First-principles data

tungsten on the Ni sublattice at the Σ3 (111)[1-10] symmetric tilt grain boundary in NiAl with the CsCl structure, with 1.76 solute atoms per square nanometre by r²SCAN (remark: not checked against measurements) → energy of segregation from the same kind of site in bulk NiAl to the most stable site (negative if bound) -0.38 eV